According to HSE06 hybrid DFT, a neutral Ir vacancy in SrMg2Ir4Si4 (space group I-42m) (33-atom cell, from the pure elements) (remark: doubtful: it includes the strain energy of another functional's geometry) has an E<sub>f</sub> of 2.61 eV.
According to MS-PBEl, a neutral tantalum monovacancy (V<sub>Ta</sub>) in tetragonal Hf<sub>2</sub>Ta<sub>2</sub>NbC<sub>5</sub> (space group I4/mmm) (50-atom supercell, referenced to the pure elements) (remark: doubtful: it includes the strain energy of another functional's geometry) has an E<sub>f</sub> of 4.60 eV.
At the r2SCAN meta-GGA level, a neutral aluminum monovacancy (V<sub>Al</sub>) in trigonal Sc<sub>3</sub>InAl<sub>2</sub>N<sub>6</sub> (space group P-3m1) (48-atom supercell, referenced to the pure elements) shows an E<sub>f</sub> of 8.35 eV.
According to PET-OMat-S (machine-learned potential), neutral hydrogen at an interstitial site (H<sub>i</sub>) in orthorhombic Pd<sub>6</sub>CuZn<sub>2</sub> (space group Fmmm) (27-atom supercell, referenced to the pure elements) has an E<sub>f</sub> of -0.08 eV.
According to r2SCAN+SOC, a neutral Zn-on-Mg antisite (next to 8 Ba and 6 Mg) in Ba4Mg3Zn (space group P4/mmm) (32-atom cell, from the pure elements) (remark: doubtful: it includes the strain energy of another functional's geometry) has an E<sub>f</sub> of -0.12 eV.
At the HSE06 hybrid DFT level, neutral hydrogen at an interstitial site (H<sub>i</sub>) in hexagonal IrCo<sub>6</sub>Ni (space group P-6m2) (24-atom supercell, referenced to the pure elements) (remark: doubtful: it includes the strain energy of another functional's geometry) shows an E<sub>f</sub> of -0.86 eV.
At the DFT-LDA level, neutral antisite selenium on the vanadium sublattice (Se<sub>V</sub>) in orthorhombic MoVSe<sub>4</sub> (space group Pmma) (24-atom supercell, referenced to the pure elements) (remark: doubtful: it includes the strain energy of another functional's geometry) shows an E<sub>f</sub> of 3.71 eV.
According to TM, a neutral Te-on-Se antisite (site 4 of 6) in ZrTiSe3Te (space group Pm) (24-atom cell, from the pure elements) (remark: doubtful: it includes the strain energy of another functional's geometry) has an E<sub>f</sub> of 0.69 eV.
At the DFT (PBEsol) level, a neutral gold monovacancy (V<sub>Au</sub>) (8-fold site) in rhombohedral Mg<sub>4</sub>Au<sub>3</sub>Cu (space group R-3m) (32-atom supercell, referenced to the pure elements) shows an E<sub>f</sub> of 1.08 eV.
At the rVV10 level, a neutral indium monovacancy (V<sub>In</sub>) (next to 1 Ga and 3 S) in rhombohedral InGaSSe (space group R3m) (32-atom supercell, referenced to the pure elements) (remark: doubtful) shows an E<sub>f</sub> of 2.99 eV.
At the MS-PBEl level, neutral antisite silicon on the tin sublattice (Si<sub>Sn</sub>) (next to 2 Si and 2 Sn) in monoclinic SnSi<sub>2</sub> (space group P2/m) (24-site supercell, μ_Sn at the Sn-rich limit) (remark: doubtful: it includes the strain energy of another functional's geometry) shows an E<sub>f</sub> of -0.54 eV.
According to rVV10, a neutral Si vacancy in SiP (space group P-3m1) (36-atom cell, P-rich) has an E<sub>f</sub> of 2.19 eV.